First-principles data

## V_O + 2 H near the a-Al2O3/a-InGa3Zn2O8 interface, 2.6 Å into the a-InGa3Zn2O8 from interface 1
HISS results
remark: one site in one model; a metastable level in HSE06; the passivant doesn't stay bonded at the defect; includes a wider rearrangement of the stack; an unsure charge correction; its depth differs with its charge; the same calculation in HSE06 missed its lab check
transition level above valence band of amorphous InGa3Zn2O8 (+3/+2): 1.68 eV

## hydrogen interstitial near the heterointerface of an amorphous HfO2 film on amorphous InGa3Zn2O8, host a-HfO2, depth from interface 2: 6.0 Å, bonded neighbors: 1 O at q = +1, 2 Hf at q = -1
TASK results
remark: one site in one model; one charge is only metastable; not converged with the cell's size; the same calculation in HSE06 missed its lab check
transition level above valence band of amorphous InGa3Zn2O8 (+1/0): 5.08 eV
transition level above valence band of amorphous InGa3Zn2O8 (+1/-1): 2.98 eV